In3Ga2Al3N8 in Cmm2, Zn at the Ga position (site 2 of 2), 1 out of 4
functional: EV93
remark: doubtful
total magnetization of the cell: 0.327 μ_B
maximum site-projected spin moment: 0.093 μ_B

cubic perovskite BaNbO3 in Pm-3m, Gd substituting for Nb, 1 in 7
functional: MACE-MPA-0 (machine-learned potential)
substitution energy E_sub: -1.98 eV

InAl3B2As6 in P1, Pb at the Al position (site 2 of 3), 1 out of 6
functional: r2SCAN+SOC
remark: doubtful: it includes the strain energy of another functional's geometry
substitution energy E_sub: 2.48 eV

SnSi5Ge6 in P2, As at the Ge position (next to 3 Si and 1 Sn), 1 out of 12
functional: LDA+SOC
remark: doubtful: it includes the strain energy of another functional's geometry
substitution energy E_sub: 0.39 eV

Ta5Ru3 in P4/mmm
functional: GGA-PBEsol
remark: without LO-TO splitting
highest phonon wavenumber at q = 0 (without LO–TO splitting): 194 cm-1

Ti2TaMo2 in R-3m, (0001) surface, 9.2 Å film
functional: r2SCAN+SOC
work function: 3.61 eV

HfZr2TiSe8 in P3m1
functional: rVV10
DOS within ~0.4 eV of EF: 0.240 states/eV per atom

Sn4Ge3Si9 in Pm, In at the Sn position (next to 2 Si and 2 Sn), 1 out of 8
functional: PET-OMat-S (machine-learned potential)
substitution energy E_sub: 0.38 eV

MgPt2Al in P4/mmm
functional: OFR2
calculated bandgap: 0.00 eV

Nb3Al8 in C2/m
functional: PET-OMAD-S (machine-learned potential)
Hill-averaged shear modulus GH: 83.63 GPa
Hill Young's modulus EH: 203.8 GPa
polycrystalline Poisson's ratio ν (Hill average): 0.218
longitudinal wave velocity of the polycrystalline aggregate: 7.031 km/s
polycrystalline transverse sound velocity: 4.220 km/s
θD^el: 552.7 K

CaMgLa2(110) surface in P4mm, 10.4 Å thick layer
functional: r²SCAN
work function: 2.82 eV

TaNbO5 in C2, F at the O position (site 1 of 6), 1 out of 30
functional: GW (G0W0 from r2SCAN)
calculated widest gap in the density of states around EF: 3.093 eV
calculated gap between the highest occupied and lowest unoccupied levels: 1.200 eV

SrPdSb in I41md, La at the Sr position, 1 out of 10
functional: r²SCAN
unit-cell parameter a: 4.509 Å
cell parameter along the c axis: 15.93 Å
average of the 12 shortest interatomic distances from the doping site: 3.426 Å
ΔV_atom/V_atom: -0.553 %

Rh2In5 in C2/m
functional: LDA
remark: doubtful: it includes the strain energy of another functional's geometry
ΔHf: -0.28 eV/atom

Cs3MnI5 in I4/mcm, neutral Cs interstitial, 36-atom cell
functional: GGA-PBEsol
total magnetization of the cell: 19 μ_B
maximum site-projected spin moment: 4.198 μ_B

YRh2Zn4 in P42/mnm, (100) surface, 14.7 Å film
functional: GGA-PBEsol
work function: 4.19 eV